{"compound": "NiPd4", "space_group": "I4/mmm, tetragonal", "method": "r²SCAN", "net magnetic moment [μB/atom]": 0.43}
{"compound": "TiTa6W5", "space_group": "Immm, orthorhombic", "method": "r²SCAN", "net magnetic moment [μB/atom]": 0.00}
{"compound": "Ca2YW2O8(AsO4)", "space_group": "I4_1/a, tetragonal", "method": "r²SCAN+rVV10", "net magnetic moment [μB/atom]": 0.00}
{"compound": "CsErZnTe3", "space_group": "Cmcm", "method": "r²SCAN", "remark": "4f moments left out", "net magnetic moment [μB/atom]": 0.00}